Computed values

transition-state theory on r2SCAN+rVV10 predicts that Mo(CO)6 adsorbed on TiN(100) (clean surface) (surface cell area 1.16 nm², p = 10 Pa) (remark: not checked against measurements) has a log10 of the equilibrium fractional coverage by the intact molecule, ignoring reactions (250 °C) of -0.2. transition-state theory on r2SCAN+rVV10 predicts that MoO2Cl2 adsorbed on a full inhibitor layer of aniline (bound by aniline → C6H6N* + H*; 1.7 per nm²), less one molecule per cell, on bare amorphous HfO2 substrate (1.19 nm² supercell) (remark: not checked against measurements; one patch of a glass that a learned potential made; the reference layer relaxed to a lower form; with estimated vibrations) has a Arrhenius activation energy of molecular desorption (400 °C) of 2.10 eV, a log10 of the prefactor of molecular desorption in s⁻¹ (400 °C) of 17.0, a log10 of the rate constant of molecular desorption in s⁻¹ (250 °C) of -3.2, a log10 of the rate constant of molecular desorption in s⁻¹ (400 °C) of 1.3 and a log10 of the rate constant of molecular desorption in s⁻¹ (550 °C) of 4.2. transition-state theory on optB88-vdW//r2SCAN+rVV10 predicts that the reaction SiH3(NSi2H6) → SiH3* + NSi2H6* at a full inhibitor layer of butanethiol (bound by BuSH → C4H9S* + ½ H2; 6.1 per nm²), less one molecule per cell, on bare W(110) (1.48 nm² cell, gas at 10 Pa) (remark: not checked against measurements; from a constrained structure, not a true saddle; other bonds change too; the inhibitors move aside, over an unknown barrier; the reference layer relaxed to a lower form; the top may be a constrained point on the way into the layer; with estimated vibrations) has a log10 of the net rate per site in s⁻¹, ignoring competing reactions (150 °C) of -4.0, a log10 of the net rate per site in s⁻¹, ignoring competing reactions (250 °C) of -3.3 and a log10 of the net rate per site in s⁻¹, ignoring competing reactions (350 °C) of -4.1. ωB97M-V//r2SCAN+rVV10 predicts that the reaction O-H* + Co(iPr-amd)2 → O-Co(iPr-amd)* + HiPr-amd (Co(iPr-amd)2 = bis(N,N'-diisopropylacetamidinato)cobalt) at a full inhibitor layer of (dimethylamino)trimethylsilane (bound by SiMe3(NMe2) + H* → SiC3H9* + C2H7N; 2.8 per nm²) on amorphous SiO2 with 4.1×10¹⁴ OH/cm² (1.45 nm² supercell) (remark: not checked against measurements; one patch of a glass that a learned potential made; the slab has a lower form) has a reaction energy (from the separated reactants to the separated products) of 0.53 eV. r2SCAN+rVV10 gives the reaction HfCp(NMe2)3 → Hf(NMe2)3* + C5H5* (HfCp(NMe2)3 = (cyclopentadienyl)tris(dimethylamido)hafnium) on clean Cu(100) surface (1.01 nm² supercell) a Bader charge of the reacting Hf atom at the transition state of 2.31 e. transition-state theory on rev-vdW-DF2//r2SCAN+rVV10 predicts that the reaction [C7H8N]* + Ru(tmm)(CO)3 → [C7H8N]Ru(tmm)(CO)2* + CO (Ru(tmm)(CO)3 = tricarbonyl(trimethylenemethane)ruthenium) at a full inhibitor layer of p-toluidine (bound by toluidine → C7H8N* + ½ H2; 1.9 per nm²) on clean Ru(0001) surface (surface cell area 1.57 nm², p = 10 Pa) (remark: not checked against measurements; an unconfirmed saddle; with estimated vibrations) has a log10 of the net rate per site in s⁻¹, ignoring competing reactions (150 °C) of -14.4, a log10 of the net rate per site in s⁻¹, ignoring competing reactions (250 °C) of -11.9 and a log10 of the net rate per site in s⁻¹, ignoring competing reactions (350 °C) of -10.1.